[r²SCAN+rVV10] non-crystalline GeSe₂, reaction Ge-Se + H2S → Ge-SH + H-Se of one molecule with one Ge-Se bond, at one 2.39 Å bond picked as typical, with the attacked Ge bonded to 4 Se, and the leaving Se to 1 Se and 1 Ge at an angle of 102° to the bond, with the molecule beside it, before it reacts (remark: a learned potential made the glass): internuclear distance r between the attacked germanium and the leaving selenium = 2.41 angstrom, Ge–S distance (attacked atom to the molecule's S) = 4.01 angstrom, d(S_molecule–H_transferred) = 1.35 angstrom, d(Se_leaving–H_transferred) = 3.02 angstrom
[r²SCAN+rVV10] amorphous GeSe, reaction Ge-Se + HCl → Ge-Cl + H-Se of one molecule with one Ge-Se bond, at one 2.4 Å bond picked as typical, with the attacked Ge bonded to 2 Se and 2 Ge, and the leaving Se to 2 Ge at an angle of 96° to the bond, at the transition state (remark: a learned potential made the glass; other bonds change too; the highest of 2 saddles; the attacked bond doesn't fully break): internuclear distance r between the attacked germanium and the leaving selenium = 2.64 angstrom, Ge–Cl distance (attacked atom to the molecule's Cl) = 2.82 angstrom, d(Cl_molecule–H_transferred) = 2.40 angstrom, d(Se_leaving–H_transferred) = 1.48 angstrom